Simulation summary

- tetragonal V8N(100) deposited on orthorhombic platinum silicide (100): r²SCAN+rVV10 (remark: the work of separation and contact potential missed their lab checks) interfacial contact potential -1.43 eV
- cubic YPd3(111) deposited on cubic zirconium dodecaboride (111): r²SCAN+rVV10 (remark: the work of separation and contact potential missed their lab checks) interfacial contact potential -1.34 eV
- Fm-3m Al(111) on Fd-3m LaNi2(111): r²SCAN+rVV10 interfacial contact potential 0.99 eV
- tetragonal molybdenum dioxide (100) deposited on cubic bismuth ruthenate (111): r²SCAN+rVV10 (remark: the work of separation and contact potential missed their lab checks) interfacial contact potential 0.95 eV
- cubic platinum(100) deposited on hexagonal Nb3Te4(10-10): r²SCAN+rVV10 (remark: the work of separation missed its lab check) interfacial contact potential 1.11 eV
- hexagonal tantalum diboride (10-12) deposited on hexagonal AuSn(10-11): r²SCAN+rVV10 (remark: the work of separation and contact potential missed their lab checks) interfacial contact potential -0.36 eV
- Pm-3m PrHg(100) on Fm-3m NbN(100): r²SCAN+rVV10 (remark: the work of separation and contact potential missed their lab checks) interfacial contact potential -0.05 eV
- hexagonal AuSn(10-11) deposited on tetragonal Sr2Nb5O9(001): r²SCAN+rVV10 (remark: the work of separation and contact potential missed their lab checks) interfacial contact potential 2.63 eV
- cubic TmMg(110) deposited on cubic mercury polonide (110): r²SCAN+rVV10 (remark: the work of separation and contact potential missed their lab checks) interfacial contact potential -0.63 eV
- tantalum nitride (11-20) [P-62m] deposited on cubic holmium monosulfide (100): r²SCAN+rVV10 interfacial contact potential 2.74 eV
- P-6m2 WN(10-10) on P-62m TaN(11-20): r²SCAN+rVV10 interfacial contact potential 0.12 eV
- Pnma NiSi(001) on P63/mmc NiAs(10-11): r²SCAN+rVV10 (remark: the work of separation and contact potential missed their lab checks) interfacial contact potential -0.35 eV